amorphous InGaZnO4 of low density (5.53 g/cm³), O vacancy (charge +1; the missing O was bonded to 1 In, 1 Ga and 1 Zn; nearest metals Ga at 1.9 Å, In at 2.1 Å, Zn at 2.7 Å, Zn at 2.8 Å and Zn at 3.4 Å) by r2SCAN meta-GGA (remark: not checked against measurements; a learned potential made the glass; it may ionize in a larger cell; this form is never the stable one in HSE06) → square root of the second central moment of the full EPR spectrum due to In, Ga and H hyperfine interactions 106.0 mT, standard deviation of the full EPR spectrum due to In, Ga and H hyperfine splittings excluding the largest-contributing nucleus 43.0 mT, spin-density participation ratio normalised to a cell of about 170 atoms 0.063